* cubic Si [Fd-3m], in shear on (001) along [110], other stresses relaxed: r²SCAN stored elastic energy under 1.4% shear deformation 1.0 meV per atom, stored elastic energy under 3.5% shear deformation 6.3 meV per atom, stored elastic energy under 7% shear deformation 25.3 meV per atom, stored elastic energy under 10.5% shear deformation 56.6 meV per atom, stored elastic energy under 14% shear deformation 99.4 meV per atom, stored elastic energy under 17.5% shear deformation 152.6 meV per atom
* Al2O3 [R-3c], corundum-type structure, in hydrostatic tension: r²SCAN (remark: past the first instability in r2SCAN) E_strain at 10% mean linear strain 461.9 meV per atom, E_strain at 11% mean linear strain 543.4 meV per atom, E_strain at 12% mean linear strain 628.0 meV per atom, E_strain at 13% mean linear strain 713.6 meV per atom, E_strain at 14% mean linear strain 798.5 meV per atom
* GaN [P63mc], ordered alloy with Al on 1 of 2 Ga sites, wurtzite structure, neutral GaAlN2 cell of symmetry P3m1, Al fills whole (0001) planes, in shear on (10-10) along [-12-10], other stresses relaxed: r²SCAN stored elastic energy under 21% shear deformation 164.2 meV per atom, stored elastic energy under 24.5% shear deformation 213.0 meV per atom, stored elastic energy under 28% shear deformation 262.6 meV per atom, stored elastic energy under 31.5% shear deformation 310.1 meV per atom
* GaAs [F-43m], ordered alloy with silicon at a site fraction x = 1/8 on the gallium sublattice, neutral Ga7SiAs8 cell of symmetry F-43m, in tension along [111], other stresses relaxed: r²SCAN E_strain at tensile strain ε = 1% 0.5 meV per atom, E_strain at tensile strain ε = 2.5% 3.3 meV per atom, E_strain at tensile strain ε = 5% 15.2 meV per atom, E_strain at tensile strain ε = 7.5% 35.3 meV per atom, E_strain at tensile strain ε = 10% 62.8 meV per atom, E_strain at tensile strain ε = 12.5% 96.5 meV per atom
* hexagonal WC [P-6m2], WC-type structure, in tension along [2-1-10], other stresses relaxed: r²SCAN E_strain at tensile strain ε = 30% 914.1 meV per atom
* cubic Ge [Fd-3m], in shear on (111) along [-1-12], other stresses relaxed: r²SCAN stored elastic energy under 1.4% shear deformation 0.6 meV per atom, stored elastic energy under 3.5% shear deformation 4.1 meV per atom, stored elastic energy under 7% shear deformation 17.1 meV per atom, stored elastic energy under 10.5% shear deformation 38.9 meV per atom, stored elastic energy under 14% shear deformation 69.5 meV per atom, stored elastic energy under 17.5% shear deformation 107.7 meV per atom
* AlN [P63mc], wurtzite structure, in compression along [2-1-10], other stresses relaxed: r²SCAN (remark: past the first instability in r2SCAN) E_strain at 16% compressive strain 412.4 meV per atom, E_strain at 18% compressive strain 548.7 meV per atom, E_strain at 20% compressive strain 713.2 meV per atom, E_strain at 22% compressive strain 910.9 meV per atom, E_strain at 24% compressive strain 1146.7 meV per atom, E_strain at 26% compressive strain 1427.1 meV per atom
* cubic W [Im-3m], in tension along [221], other stresses relaxed: r²SCAN E_strain at tensile strain ε = 1% 2.0 meV per atom, E_strain at tensile strain ε = 2.5% 11.9 meV per atom, E_strain at tensile strain ε = 5% 43.9 meV per atom, E_strain at tensile strain ε = 7.5% 92.1 meV per atom, E_strain at tensile strain ε = 10% 151.9 meV per atom, E_strain at tensile strain ε = 12.5% 220.3 meV per atom
* cubic Cu [Fm-3m], in tension along [100], other stresses relaxed: r²SCAN (remark: past the first instability in r2SCAN) E_strain at tensile strain ε = 35% 378.0 meV per atom, E_strain at tensile strain ε = 37.5% 421.2 meV per atom, E_strain at tensile strain ε = 40% 464.3 meV per atom, E_strain at tensile strain ε = 42.5% 507.0 meV per atom, E_strain at tensile strain ε = 45% 548.8 meV per atom
* cubic TiN [Fm-3m], in compression along [110], other stresses relaxed: r²SCAN E_strain at 12% compressive strain 249.3 meV per atom, E_strain at 14% compressive strain 352.0 meV per atom, E_strain at 16% compressive strain 474.4 meV per atom, E_strain at 18% compressive strain 614.2 meV per atom
* InP [F-43m], ordered alloy with carbon at a site fraction x = 1/8 on the indium sublattice, neutral In7CP8 cell of symmetry F-43m, in shear on (111) along [11-2], other stresses relaxed: r²SCAN stored elastic energy under 21% shear deformation 55.8 meV per atom, stored elastic energy under 22.8% shear deformation 63.2 meV per atom, stored elastic energy under 24.5% shear deformation 67.9 meV per atom
* cubic RuAl [Pm-3m], in tension along [100], other stresses relaxed: r²SCAN E_strain at tensile strain ε = 15% 169.6 meV per atom, E_strain at tensile strain ε = 16.4% 197.3 meV per atom, E_strain at tensile strain ε = 17.5% 219.0 meV per atom, E_strain at tensile strain ε = 18.1% 230.8 meV per atom, E_strain at tensile strain ε = 18.8% 242.4 meV per atom, E_strain at tensile strain ε = 20% 264.1 meV per atom
* TaN [P-6m2], WC-type structure, in shear on (10-10) along [-12-10], other stresses relaxed: r²SCAN stored elastic energy under 1.4% shear deformation 1.5 meV per atom, stored elastic energy under 3.5% shear deformation 9.6 meV per atom, stored elastic energy under 7% shear deformation 39.5 meV per atom, stored elastic energy under 10.5% shear deformation 88.6 meV per atom, stored elastic energy under 14% shear deformation 155.4 meV per atom, stored elastic energy under 17.5% shear deformation 236.7 meV per atom
* LiNbO3 [R3c], LiNbO3-type structure, in compression along [2-1-10], other stresses relaxed: r²SCAN E_strain at 0.8% compressive strain 0.4 meV per atom, E_strain at 2% compressive strain 2.5 meV per atom, E_strain at 4% compressive strain 10.1 meV per atom, E_strain at 6% compressive strain 22.8 meV per atom, E_strain at 8% compressive strain 40.6 meV per atom, E_strain at 10% compressive strain 63.2 meV per atom
* trigonal SiO2 [P3_121], α-quartz structure, in tension along [10-11], other stresses relaxed: r²SCAN (remark: the indices depend on the axes' setting, which may be turned 180° about c from the usual one) E_strain at tensile strain ε = 12.5% 54.8 meV per atom, E_strain at tensile strain ε = 15% 88.1 meV per atom, E_strain at tensile strain ε = 17.5% 130.7 meV per atom, E_strain at tensile strain ε = 20% 182.3 meV per atom, E_strain at tensile strain ε = 22.5% 242.3 meV per atom, E_strain at tensile strain ε = 25% 310.1 meV per atom
* NiSi [Pnma], MnP-type structure, axes b < a < c, in biaxial tension in (010), equal strains in the plane, free along its normal: r²SCAN stored elastic energy when biaxially strained by 0.8% 0.6 meV per atom, stored elastic energy when biaxially strained by 2% 3.8 meV per atom, stored elastic energy when biaxially strained by 2.5% 5.9 meV per atom, stored elastic energy when biaxially strained by 2.8% 7.0 meV per atom, stored elastic energy when biaxially strained by 3% 8.1 meV per atom, stored elastic energy when biaxially strained by 3.5% 10.2 meV per atom
* CeO2 [Fm-3m], fluorite-type structure, in tension along [110], other stresses relaxed: r²SCAN (remark: past the first instability in r2SCAN) E_strain at tensile strain ε = 15% 110.6 meV per atom, E_strain at tensile strain ε = 17.5% 142.3 meV per atom, E_strain at tensile strain ε = 20% 175.7 meV per atom, E_strain at tensile strain ε = 22.5% 210.4 meV per atom, E_strain at tensile strain ε = 25% 245.8 meV per atom, E_strain at tensile strain ε = 27.5% 281.6 meV per atom
* cubic CaF2 [Fm-3m], fluorite-type structure, in shear on (001) along [110], other stresses relaxed: r²SCAN (remark: past the first instability in r2SCAN) stored elastic energy under 21% shear deformation 58.4 meV per atom, stored elastic energy under 24.5% shear deformation 75.8 meV per atom, stored elastic energy under 26.1% shear deformation 83.8 meV per atom, stored elastic energy under 28% shear deformation 93.4 meV per atom, stored elastic energy under 31.5% shear deformation 109.9 meV per atom
* Mo [Im-3m], in tension along [111], other stresses relaxed: r²SCAN (remark: past the first instability in r2SCAN) E_strain at tensile strain ε = 22.5% 392.5 meV per atom, E_strain at tensile strain ε = 25% 461.6 meV per atom, E_strain at tensile strain ε = 27.5% 528.7 meV per atom
* cubic BAs [F-43m], in shear on (111) along [11-2], other stresses relaxed: r²SCAN stored elastic energy under 21% shear deformation 186.6 meV per atom, stored elastic energy under 24.5% shear deformation 241.5 meV per atom, stored elastic energy under 28% shear deformation 299.7 meV per atom, stored elastic energy under 31.5% shear deformation 360.1 meV per atom, stored elastic energy under 35% shear deformation 422.1 meV per atom, stored elastic energy under 38.5% shear deformation 485.1 meV per atom
* cubic Al [Fm-3m], in compression along [111], other stresses relaxed: r²SCAN (remark: past the first instability in r2SCAN) E_strain at 14% compressive strain 154.6 meV per atom, E_strain at 15% compressive strain 177.1 meV per atom, E_strain at 16% compressive strain 199.4 meV per atom
* hexagonal Si3N4 [P6_3/m], β-Si3N4-type structure, in tension along [10-10], other stresses relaxed: r²SCAN E_strain at tensile strain ε = 1% 1.1 meV per atom, E_strain at tensile strain ε = 2.5% 7.0 meV per atom, E_strain at tensile strain ε = 5% 28.1 meV per atom, E_strain at tensile strain ε = 7.5% 63.1 meV per atom, E_strain at tensile strain ε = 10% 111.6 meV per atom, E_strain at tensile strain ε = 12.5% 172.5 meV per atom
* NiAl [Pm-3m], in tension along [111], other stresses relaxed: r²SCAN E_strain at tensile strain ε = 1% 1.1 meV per atom, E_strain at tensile strain ε = 2.5% 6.7 meV per atom, E_strain at tensile strain ε = 5% 24.8 meV per atom, E_strain at tensile strain ε = 7.5% 51.7 meV per atom, E_strain at tensile strain ε = 10% 85.1 meV per atom, E_strain at tensile strain ε = 12.5% 123.1 meV per atom
* LiTaO3 [R3c], LiNbO3-type structure, in tension along [10-10], other stresses relaxed: r²SCAN E_strain at tensile strain ε = 10% 53.5 meV per atom